Calculated properties

Sn5Ba [P6/mmm] | r²SCAN (remark: without LO-TO splitting) | highest phonon wavenumber at q = 0 (without LO–TO splitting): 135 cm-1
GaAuZr [P63/mmc] | PET-OMat-S (machine-learned potential) (remark: without LO-TO splitting) | highest phonon wavenumber at q = 0 (without LO–TO splitting): 215 cm-1
RbRhSe2 [R-3m] | LDA (remark: without LO-TO splitting) | highest phonon wavenumber at q = 0 (without LO–TO splitting): 242 cm-1
Zn2SnCdTe4 [I-4] | PET-MAD-S 1.6 (machine-learned potential) (remark: without LO-TO splitting) | highest phonon wavenumber at q = 0 (without LO–TO splitting): 172 cm-1
InSbS2 [C2/m] | PET-MAD-S 1.6 (machine-learned potential) (remark: without LO-TO splitting) | highest phonon wavenumber at q = 0 (without LO–TO splitting): 335 cm-1
Rh5Pd3Cr [Imm2] | SevenNet-l3i5 (machine-learned potential) (remark: without LO-TO splitting) | highest phonon wavenumber at q = 0 (without LO–TO splitting): 212 cm-1
HgCdPb2Se4 [I-42m] | PBEsol (remark: without LO-TO splitting) | highest phonon wavenumber at q = 0 (without LO–TO splitting): 165 cm-1
Co8Cr [I4/mmm] | MEAM (force field) (remark: without LO-TO splitting) | highest phonon wavenumber at q = 0 (without LO–TO splitting): 240 cm-1
Mn2O3 [R-3] | SevenNet-l3i5 (machine-learned potential) (remark: without LO-TO splitting) | highest phonon wavenumber at q = 0 (without LO–TO splitting): 554 cm-1
AlInO3 [R3c] | MACE-MPA-0+D3(BJ) (machine-learned potential) (remark: without LO-TO splitting) | highest phonon wavenumber at q = 0 (without LO–TO splitting): 673 cm-1
V3Cr3Ge2 [R32] | PBEsol (remark: without LO-TO splitting) | highest phonon wavenumber at q = 0 (without LO–TO splitting): 322 cm-1
Al5Ag4 [P-1] | MACE-MPA-0 (machine-learned potential) (remark: without LO-TO splitting) | highest phonon wavenumber at q = 0 (without LO–TO splitting): 229 cm-1